Calculated properties

With RPBE, we obtain for Sb incorporated on the Si sublattice where Si-terminated NiSi₂(111) meets Ta-terminated WC-type TaN(0001) in a coincidence lattice (Γ = 1/0.88 atoms/nm², 7:12 interface supercell, twisted by 10.9°, TaN lattice strained -1% and -1%) (remark: the same calculation in r2SCAN missed its lab check; an idealized interface, with no sites tried inside the TaN; the conductor would break within itself first) a ΔW_sep per solute atom (Rice-Wang), solute on the TaN fracture surface, negative for embrittlement of -2.05 eV. Calculations on Mo replacing W at the (103)[010] STGB in C11b WSi₂ (one impurity atom per 1.00 nm²) with r2SCAN meta-GGA (remark: not checked against measurements) yield a Rice-Wang ΔW_sep per solute, most favorable free-surface site on either side of the fracture (< 0 embrittling) of -0.19 eV, a ΔW_sep (solute at its lowest-energy fracture-surface site) of -0.03 J m-2 and an energy to transfer the solute from a substitutional site in bulk WSi₂ to its most stable site on either fracture surface of -0.22 eV. Calculations on F at the Σ27 (115)[1-10] symmetric tilt grain boundary in fcc Cu (one solute atom per 1.00 nm²) with DFT (PBEsol) (remark: only its sign in r2SCAN was checked against measurements) yield a Rice-Wang ΔW_sep per solute, no solute migration to a better surface site after cleavage (< 0 embrittling) of -1.76 eV. With DFT (PBEsol), we obtain for Ti-for-Al substitution at the Σ5 (210)[001] symmetric tilt grain boundary in NiAl of CsCl type (one impurity atom per 0.73 nm²) (remark: not checked against measurements) a Rice-Wang ΔW_sep per solute, most favorable free-surface site on either side of the fracture (< 0 embrittling) of 0.43 eV. With RPBE+D4, we obtain for P substituting for Ni at the coincidence interface of Pnma NiSi(010) with two sheets of graphene (one solute atom per 1.13 nm², matched at 4:21 surface cells, rotated by 12.6°, graphene strained by 2.4% and 1%) (remark: the same calculation in r2SCAN missed its lab check; an idealized interface, with no sites tried inside the graphene) a ΔW_sep per solute atom (Rice-Wang), solute on the NiSi fracture surface, negative for embrittlement of -0.83 eV. With r2SCAN meta-GGA, we obtain for Cr at the Σ19 (116) symmetric tilt grain boundary about [11̄0] in bcc Mo (one impurity atom per 0.61 nm²) (remark: only its sign was checked against measurements) a Rice-Wang ΔW_sep per solute, no solute migration to a better surface site after cleavage (< 0 embrittling) of 0.14 eV and a segregation-induced change in ideal work of fracture per unit area, solute staying at its as-cleaved site of 0.04 J m-2. With DFT (PBEsol), we obtain for Fe at the Cu(111)/bcc Ta(110) coincidence interface (A = 0.78 nm² per solute, coincidence lattice of 14:10 surface meshes, azimuthal rotation 10.2°, Ta strained by 3.1% and -2.7%) (remark: the same calculation in r2SCAN missed its lab check; an idealized interface, with no sites tried inside the Ta; the conductor would break within itself first) a ΔW_sep per solute atom (Rice-Wang), solute on the Ta fracture surface, negative for embrittlement of 0.33 eV. With DFT (PBEsol), we obtain for Ag at the coincidence interface of Ru(0001) with N-terminated WC-type TaN(0001) (one solute atom per 1.01 nm², matched at 16:13 surface cells, rotated by 13.9°, TaN strained by 2.2% and 2.2%) (remark: the same calculation in r2SCAN missed its lab check; an idealized interface, with no sites tried inside the TaN; the fracture surfaces are metastable) a ΔW_sep per solute atom (Rice-Wang), solute on the TaN fracture surface, negative for embrittlement of -0.20 eV. With r2SCAN meta-GGA, we obtain for Ru substitutional for Si at the C11b MoSi₂ (211) twin boundary (one impurity atom per 0.85 nm²) (remark: not checked against measurements; may not be fully relaxed) a Rice-Wang ΔW_sep per solute, most favorable free-surface site on either side of the fracture (< 0 embrittling) of -0.11 eV, a ΔW_sep (solute at its lowest-energy fracture-surface site) of -0.02 J m-2 and an energy to transfer the solute from a substitutional site in bulk MoSi₂ to its most stable site on either fracture surface of -2.94 eV. Calculations on Co impurity at the coincidence interface of (111)-oriented Ir and (0001)-oriented Ti (A = 1.02 nm² per solute, coincidence lattice of 16:13 surface meshes, azimuthal rotation 13.9°, Ti strained by 2.7% and 2.7%) with DFT (PBEsol) (remark: the same calculation in r2SCAN missed its lab check; an idealized interface, with no sites tried inside the Ti; the interface's composition is only metastable; a lower structure may exist; the conductor would break within itself first) yield a ΔW_sep per solute atom (Rice-Wang), solute on the Ir fracture surface, negative for embrittlement of -0.04 eV. Calculations on F at the coincidence interface of Mo(110) with two sheets of graphene (one solute atom per 1.12 nm², matched at 16:22 surface cells, rotated by 6.2°, graphene strained by -0.1% and -2.6%) with RPBE+D4 (remark: the same calculation in r2SCAN missed its lab check; an idealized interface, with no sites tried inside the graphene; its dispersion energy is unsure; its electronic state is unsure) yield a ΔW_sep per solute atom (Rice-Wang), solute on the Mo fracture surface, negative for embrittlement of -1.43 eV. With r2SCAN meta-GGA, we obtain for Al dopant at the coincidence-matched Ru(0001)–Ti(0001) heterointerface (A = 1.01 nm² per solute, coincidence lattice of 16:13 surface meshes, azimuthal rotation 13.9°, Ti strained by 2.2% and 2.2%) (remark: this method missed its lab check; an idealized interface, with no sites tried inside the Ti; the conductor would break within itself first) a ΔW_sep per solute atom (Rice-Wang), solute on the Ti fracture surface, negative for embrittlement of 1.12 eV and a ΔW_sep (solute on the Ti fracture surface) of 0.18 J m-2. Calculations on Ga at the coincidence-site interface joining Mo(110) to TiN(001) (Γ = 1/0.84 atoms/nm², 12:10 interface supercell, twisted by 26.2°, TiN lattice strained -1.9% and -4.1%) with DFT (PBEsol) (remark: the same calculation in r2SCAN missed its lab check; an idealized interface, with no sites tried inside the TiN; the fracture surfaces are metastable) yield a ΔW_sep per solute atom (Rice-Wang), solute on the Mo fracture surface, negative for embrittlement of -1.82 eV. Calculations on Zr impurity at the coincidence interface of (110)-oriented Mo and (0001)-oriented Ru (A = 1.05 nm² per solute, coincidence lattice of 15:16 surface meshes, azimuthal rotation 24.7°, Ru strained by 3% and 0.9%) with RPBE (remark: the same calculation in r2SCAN missed its lab check; an idealized interface, with no sites tried inside the Ru) yield a ΔW_sep per solute atom (Rice-Wang), solute on the Ru fracture surface, negative for embrittlement of -0.25 eV. With RPBE, we obtain for manganese at the Σ3 (111)[11̄0] symmetric tilt grain boundary in fcc iridium (one impurity atom per 0.77 nm²) (remark: only its sign in r2SCAN was checked against measurements) a Rice-Wang ΔW_sep per solute, most favorable free-surface site on either side of the fracture (< 0 embrittling) of -0.15 eV. With r2SCAN meta-GGA, we obtain for W at the Cu(111)/Ta₂N(0001) coincidence interface (trigonal Ta₂N, Ta-terminated) (Γ = 1/0.72 atoms/nm², 13:9 interface supercell, twisted by 13.9°, Ta₂N lattice strained -1.2% and -1.2%) (remark: this method missed its lab check; an idealized interface, with no sites tried inside the Ta2N; the conductor would break within itself first) a ΔW_sep per solute atom (Rice-Wang), solute on the Cu fracture surface, negative for embrittlement of 0.95 eV and a ΔW_sep (solute on the Cu fracture surface) of 0.21 J m-2. Calculations on RhAl (CsCl prototype), Σ3 (111)[11̄0] symmetric tilt grain boundary, Nb on Rh site (one impurity atom per 0.61 nm²) with r2SCAN meta-GGA (remark: not checked against measurements; the fracture surfaces are metastable) yield a Rice-Wang ΔW_sep per solute, no solute migration to a better surface site after cleavage (< 0 embrittling) of 0.29 eV, a segregation-induced change in ideal work of fracture per unit area, solute staying at its as-cleaved site of 0.08 J m-2 and a surface segregation energy from a substitutional site in bulk RhAl, solute left at its as-cleaved site (negative if bound) of -1.33 eV. Calculations on P replacing Si at the Ta-terminated WC-type TaN(0001)/C54 TiSi₂(001) coincidence interface (a single solute atom per 1.38 nm², 7:19 in-plane cell ratio, misoriented by 4.2°, TaN strained -1.2%/-1.8%, shortest axis taken as a and longest as c) with r2SCAN meta-GGA (remark: this method missed its lab check; an idealized interface, with no sites tried inside the TaN; the host has moments that may be an artifact; the conductor would break within itself first) yield a ΔW_sep per solute atom (Rice-Wang), solute on the TaN fracture surface, negative for embrittlement of -0.88 eV and a solute effect on work of separation, ΔW_sep per unit area, solute on the TaN cleavage surface of -0.10 J m-2. With DFT (PBEsol), we obtain for N at the coincidence interface of Rh(111) with β-Si3N4(0001) (one solute atom per 1.56 nm², matched at 25:3 surface cells, rotated by 30°, Si3N4 strained by 2% and 2%) (remark: the same calculation in r2SCAN missed its lab check; an idealized interface, with no sites tried inside the Si3N4; the fracture surfaces are metastable; includes a transfer of charge that parted faces wouldn't have) a ΔW_sep per solute atom (Rice-Wang), solute on the Si₃N₄ fracture surface, negative for embrittlement of 0.67 eV. With DFT (PBEsol), we obtain for Ta substituting for Ti at the (113) twin boundary in C54 TiSi2 (one solute atom per 0.72 nm², with a the shortest axis and c the longest) (remark: not checked against measurements; the fracture surfaces are metastable) a Rice-Wang ΔW_sep per solute, most favorable free-surface site on either side of the fracture (< 0 embrittling) of -0.12 eV. With RPBE, we obtain for In at the Σ13 (314̄0)[0001] symmetric tilt grain boundary in hcp Ru (one impurity atom per 0.83 nm²) (remark: only its sign in r2SCAN was checked against measurements; the host has moments that may be an artifact) a Rice-Wang ΔW_sep per solute, no solute migration to a better surface site after cleavage (< 0 embrittling) of -1.13 eV. With DFT (PBEsol), we obtain for Cl substituting for Si at the coincidence interface of Si-terminated CoSi2(111) with Ta-terminated WC-type TaN(0001) (one solute atom per 0.86 nm², matched at 7:12 surface cells, rotated by 10.9°, TaN strained by -2.2% and -2.2%) (remark: the same calculation in r2SCAN missed its lab check; an idealized interface, with no sites tried inside the TaN; the conductor would break within itself first) a ΔW_sep per solute atom (Rice-Wang), solute on the CoSi₂ fracture surface, negative for embrittlement of -2.03 eV. With DFT (PBEsol), we obtain for Ru at the Rh/TaN coincidence phase boundary, (111) plane of Rh against the N-terminated (0001) plane of WC-type TaN (Γ = 1/1.00 atoms/nm², 16:13 interface supercell, twisted by 13.9°, TaN lattice strained 1.5% and 1.5%) (remark: the same calculation in r2SCAN missed its lab check; an idealized interface, with no sites tried inside the TaN; the fracture surfaces are metastable) a ΔW_sep per solute atom (Rice-Wang), solute on the TaN fracture surface, negative for embrittlement of 1.03 eV. Calculations on Mn substituting for Al at the coincidence interface of Al3Sc(111) with N-terminated wurtzite AlN(000-1) (one solute atom per 1.16 nm², matched at 4:13 surface cells, rotated by 13.9°, AlN strained by 3.2% and 3.2%) with r2SCAN meta-GGA (remark: this method missed its lab check; an idealized interface, with no sites tried inside the AlN; the conductor would break within itself first; the fracture surfaces are metastable) yield a ΔW_sep per solute atom (Rice-Wang), solute on the Al₃Sc fracture surface, negative for embrittlement of 0.28 eV and a solute effect on work of separation, ΔW_sep per unit area, solute on the Al₃Sc cleavage surface of 0.04 J m-2. With r2SCAN meta-GGA, we obtain for interstitial B at the coincidence interface of Al3Sc(111) with Si-terminated 3C-SiC(111) (Γ = 1/1.16 atoms/nm², 4:13 interface supercell, twisted by 13.9°, SiC lattice strained 4.1% and 4.1%) (remark: this method missed its lab check; an idealized interface, with no sites tried inside the SiC; the conductor would break within itself first) a ΔW_sep per solute atom (Rice-Wang), solute on the Al₃Sc fracture surface, negative for embrittlement of 0.12 eV and a solute effect on work of separation, ΔW_sep per unit area, solute on the Al₃Sc cleavage surface of 0.02 J m-2. Calculations on Sn at the coincidence interface of Ir(111) with N-terminated TiN(111) (one solute atom per 1.02 nm², matched at 16:13 surface cells, rotated by 13.9°, TiN strained by 0.8% and 0.8%) with DFT (PBEsol) (remark: the same calculation in r2SCAN missed its lab check; an idealized interface, with no sites tried inside the TiN) yield a ΔW_sep per solute atom (Rice-Wang), solute on the Ir fracture surface, negative for embrittlement of -1.42 eV. With r2SCAN meta-GGA, we obtain for B substituting for Si at the coincidence interface of tetragonal MoSi2(110) with TiN(001) (one solute atom per 1.06 nm², matched at 6:12 surface cells, rotated by 1.7°, TiN strained by 2.7% and -3.8%) (remark: this method missed its lab check; an idealized interface, with no sites tried inside the TiN) a ΔW_sep per solute atom (Rice-Wang), solute on the MoSi₂ fracture surface, negative for embrittlement of 0.53 eV and a solute effect on work of separation, ΔW_sep per unit area, solute on the MoSi₂ cleavage surface of 0.08 J m-2. Calculations on Pt at the Σ3 (112)[1-10] symmetric tilt grain boundary in fcc Rh (one solute atom per 0.71 nm²) with DFT (PBEsol) (remark: only its sign in r2SCAN was checked against measurements) yield a Rice-Wang ΔW_sep per solute, no solute migration to a better surface site after cleavage (< 0 embrittling) of -0.17 eV. With RPBE, we obtain for titanium on Al sites in the Al₃Sc(111) / Ta-terminated WC-type TaN(0001) coincidence interface (Γ = 1/0.87 atoms/nm², 1:4 interface supercell, twisted by 0°, TaN lattice strained -1.6% and -1.6%) (remark: the same calculation in r2SCAN missed its lab check; an idealized interface, with no sites tried inside the TaN; the conductor would break within itself first) a ΔW_sep per solute atom (Rice-Wang), solute on the Al₃Sc fracture surface, negative for embrittlement of 0.07 eV. With DFT (PBEsol), we obtain for Ga at the Cu/TaN coincidence phase boundary, (111) plane of Cu against the N-terminated (0001) plane of WC-type TaN (Γ = 1/0.66 atoms/nm², 4:3 interface supercell, twisted by 30°, TaN lattice strained -0.6% and -0.6%) (remark: the same calculation in r2SCAN missed its lab check; an idealized interface, with no sites tried inside the TaN; the fracture surfaces are metastable) a ΔW_sep per solute atom (Rice-Wang), solute on the TaN fracture surface, negative for embrittlement of -0.38 eV. Calculations on Ni at the coincidence interface of Ir(111) with Ta-terminated WC-type TaN(0001) (one solute atom per 1.02 nm², matched at 16:13 surface cells, rotated by 13.9°, TaN strained by 2.7% and 2.7%) with r2SCAN meta-GGA (remark: this method missed its lab check; an idealized interface, with no sites tried inside the TaN; the host has moments that may be an artifact; the conductor would break within itself first) yield a ΔW_sep per solute atom (Rice-Wang), solute on the TaN fracture surface, negative for embrittlement of -0.18 eV and a solute effect on work of separation, ΔW_sep per unit area, solute on the TaN cleavage surface of -0.03 J m-2. Calculations on manganese substituting for nickel at the coincidence interface of NiAl(110) with N-terminated wurtzite-type AlN(0001̄) (Γ = 1/0.93 atoms/nm², 8:11 interface supercell, twisted by 12.4°, AlN lattice strained 3.7% and -2.7%) with r2SCAN meta-GGA (remark: this method missed its lab check; an idealized interface, with no sites tried inside the AlN; the conductor would break within itself first) yield a ΔW_sep per solute atom (Rice-Wang), solute on the NiAl fracture surface, negative for embrittlement of -0.36 eV and a solute effect on work of separation, ΔW_sep per unit area, solute on the NiAl cleavage surface of -0.06 J m-2.